DFT results

According to r²SCAN+rVV10, initially bare amorphous HfO2, after adsorbing 10.0 HCl per nm² (1.20 nm² cell) (remark: a rebuilt layer, which a real surface needn't reach; from a provisional projection; one patch of a glass that a learned potential made) has a back-bond strength as mean ICOHP before modification, O–Hf bonds that stay intact at surface O bonding to 1 added H of -5.04 eV and an ICOHP_avg,after of retained O–Hf back bonds for surface O coordinated by 1 added H of -3.47 eV.